Computed values

- orthorhombic Sc2V3Si3 in No. 38: DFT-PBE max. atomic spin moment m_s 0.300 μB
- Ge2S3Se, sheet, on the lattice of Sn2S3Se: HSE06@PBE calculated band gap E_g 1.17 eV
- B2 ruthenium aluminide: PBE+SOC (remark: doubtful) mean carrier speed at the Fermi energy 5.721 10⁵ m/s
- CdGeCl6, sheet, on the lattice of CdSiCl6: DFT-PBE mean nearest-neighbour distance 2.375 Å, distance between the outermost atomic planes 2.767 Å, Ge-site bond length averaged over the 6 nearest neighbours 2.336 Å
- CdHgI4 in P-4m2: DFT (LDA) harmonic mean of the directional hole effective masses 0.474 m₀, Hill-averaged shear modulus G_H 6.73 GPa, E_VRH 17.83 GPa, single-crystal elastic constant C11 35.37 GPa, single-crystal elastic constant C12 7.14 GPa
- rhombohedral PdNiSi4 in No. 166: MACE-MPA-0 (machine-learned potential) (remark: doubtful: it relaxed to a cell whose proportions differ from the given one's by over 8%) V/N 14.9 Å³ per atom
- hexagonal rhodium monoboride (RhB) in No. 194: DFT-PBEsol V/N 10.0 Å³ per atom
- CsCl-type cesium auride, uniaxial strain ε = -1.2% along [001]: DFT-PBE harmonic mean of the directional hole effective masses 0.227 m₀, E(ε) − E(0) 0.302 meV atom⁻¹, uniaxial tensile stress (negative in compression) -0.191 GPa